Computed values

We ran ωB97M-V//ωB97X-D3(BJ) on the gas-phase dissociation LaH(OMe)2⁻ → LaH(OMe) + OCH3⁻ (remark: not checked against measurements) and found that its dissociation energy at 0 K is 3.77 eV. We ran BEEF-vdW on rescaled rev-vdW-DF2 geometries on Ta in place of one Ru atom 1.3 Å below the Al-terminated RuAl(100) surface (remark: the same calculation in rev-vdW-DF2 missed its lab check on pure metals) and found that its substitution energy (Ta taken from solid Ta, Ru returned to solid Ru) is 1.58 eV and its segregation energy (from the like site 4.3 Å deep, negative if this site is favored) is 1.08 eV. We ran ωB97M-V/SMD//B3LYP-D4 with 12 explicit outer waters on the aqueous equilibrium [Ru(H2O)6]³⁺ + Br⁻ ⇌ [RuBr(H2O)5]²⁺ + H2O (remark: this method missed its lab check; the method's mean absolute error on like measurements is 1.8 log units) and found that its log10 of the binding constant at 25 °C is 1.2 and its standard Gibbs energy of reaction at 25 °C is -7.1 kJ/mol. We ran r2SCAN+rVV10//rev-vdW-DF2 on the reaction Al(N(CH3)2)2(CH3)* → Al(N(CH3)2)2* + CH3* on Al-terminated γ-TiAl(110) (remark: the same calculation in rev-vdW-DF2 missed its lab check; the saddle has no imaginary mode on a rigid slab; the slab's lower magnetic state isn't used) and found that its activation barrier from the adsorbed reactant is 0.78 eV and its energy of the transition state relative to the gas-phase reactant is -2.09 eV.